Calculated properties

TASK predicts that an O vacancy with added NH near the interface of amorphous Al2O3 on amorphous InGaZnO4 (0.4 Å into the amorphous Al2O3 from interface 2) (remark: one site in one model; the glass itself may hold the carrier; the passivant doesn't stay bonded at the defect; includes a wider rearrangement of the stack; an unsure charge correction; the same calculation in HSE06 missed its lab check) has a thermodynamic transition level ε(+6/+5) relative to the valence band maximum of amorphous InGaZnO4 of 0.31 eV and a thermodynamic transition level ε(+5/0) relative to the valence band maximum of amorphous InGaZnO4 of 0.87 eV.